the gas-phase reaction Si(OH)(OtBu)3 + NH3 → Si(NH2)(OH)(OtBu)2 + tBuOH
functional: transition-state theory on r2SCAN-D4//PBE0-D3(BJ)
remark: not checked against measurements; the barrier from the reactants' complex may be much higher
log10 of the rate per molecule in s⁻¹ at a co-reactant partial pressure of 100 Pa and 200 °C: -12.0
log10 of the rate per molecule in s⁻¹ at a co-reactant partial pressure of 100 Pa and 300 °C: -9.6
log10 of the rate per molecule in s⁻¹ at a co-reactant partial pressure of 100 Pa and 400 °C: -7.9